Simulation summary

* rhombohedral Li$_8$SnO$_6$ [R$\bar{3}$, no. 148], -1% biaxial strain in the (10-10) plane: PET-OMat-S (machine-learned potential) E$_{strain}$ 1.054 meV/atom, average in-plane normal stress (+ tensile, − compressive) -1.946 GPa
* Li2TaNbO6 [R3], -2% biaxial strain in the (0001) plane: SevenNet-l3i5+D3(BJ) (machine-learned potential) E$_{strain}$ 5.723 meV/atom, average in-plane normal stress (+ tensile, − compressive) -4.358 GPa
* Mo4S3Te5 [Pm], -1.5% biaxial strain in the (001) plane: PET-OMAD-S+D3(BJ) (machine-learned potential) E$_{strain}$ 5.719 meV/atom, average in-plane normal stress (+ tensile, − compressive) -3.009 GPa
* trigonal Ti$_2$CrN$_3$ [P$\bar{3}$m1, no. 164], +2.25% shear strain between [1-100] and [0001]: PET-OMat-S (machine-learned potential) E$_{strain}$ 2.069 meV/atom, σ$_{shear}$ 3.198 GPa
* In8SeSTe6 [Cmm2], +1% uniaxial strain along [001]: PBE E$_{strain}$ 0.253 meV/atom, uniaxial stress (tension positive) 0.268 GPa
* ZrTiGe4O12 [C2], +1.2% shear strain between [001] and [010]: rigid-ion Morse (force field) E$_{strain}$ 0.369 meV/atom, σ$_{shear}$ 0.729 GPa
* monoclinic ScAl$_5$N$_6$ [C2/m, no. 12], -2% uniaxial strain along [010]: PET-OMat-S+D3(BJ) (machine-learned potential) E$_{strain}$ 5.595 meV/atom, uniaxial stress (tension positive) -10.39 GPa
* monoclinic K$_2$FeCoSe$_4$ [C2, no. 5], +2.4% biaxial strain in the (001) plane, other dimensions held: MACE-MPA-0 (machine-learned potential) E$_{strain}$ 3.832 meV/atom, average in-plane normal stress (+ tensile, − compressive) 0.860 GPa
* rhombohedral Na$_6$PBi [R$\bar{3}$m, no. 166], +1.2% biaxial strain in the (0001) plane: PBE+D3(BJ) E$_{strain}$ 1.337 meV/atom, average in-plane normal stress (+ tensile, − compressive) 0.745 GPa
* Mn2FeNi [P4/mmm], +1% biaxial strain in the (100) plane: PET-MAD-S 1.6 (machine-learned potential) E$_{strain}$ 2.254 meV/atom, average in-plane normal stress (+ tensile, − compressive) 3.453 GPa
* Mo$_2$SSe$_3$, atomically thin sheet, -3% uniaxial strain along a shortest lattice vector: PBEsol E$_{strain}$ 11.38 meV/atom, in-plane uniaxial stress (+ tensile, − compressive) -4.063 N/m
* Pb2ZrTiO6 [Amm2], -1% uniaxial strain along [010]: PBE E$_{strain}$ 0.327 meV/atom, uniaxial stress (tension positive) -0.987 GPa